At the r2SCAN molecular dynamics level, one impact of a neutral 15 eV Ar atom on initially bare Cu(111), after adding 9.1 Cl per nm² (incident along the normal, aimed at a point 0.1 Å from the middle of the widest gap between the top atoms, on a line that passes 0.09 Å from Cu 0.5 Å below the top and 1.39 Å from Cu 2.5 Å below the top, slab at 0 K) (remark: one trajectory, not a mean) shows a greatest depth of the Ar (below the host's highest atom, negative above it) of -0.85 Å, a closest approach of the projectile to any Cl atom of 3.17 Å, a closest approach of the projectile to any Cu atom of 1.49 Å, a greatest recoil energy of any of the slab's Cu atoms of 10.01 eV and a greatest recoil energy of any of the slab's Cl atoms of 0.02 eV. At the r2SCAN molecular dynamics level, one impact of a neutral 25 eV Ar atom on Si(100)-(2×1), with one H on each dimer atom, after adding 5.1 HF per nm² (incident along the normal, aimed at a point 0.1 Å from the highest Si atom, on a line that passes 1.17 Å from H 1.0 Å above the top and 1.29 Å from H 0.5 Å above the top, slab at 0 K) (remark: one trajectory, not a mean) shows a greatest depth of the Ar (below the host's highest atom, negative above it) of -0.36 Å, a closest approach of the projectile to any H atom of 2.05 Å, a closest approach of the projectile to any Si atom of 1.55 Å, a greatest recoil energy of any of the slab's Si atoms of 13.04 eV, a greatest recoil energy of any of the slab's H atoms of 2.35 eV and a greatest recoil energy of any of the slab's F atoms of 0.46 eV.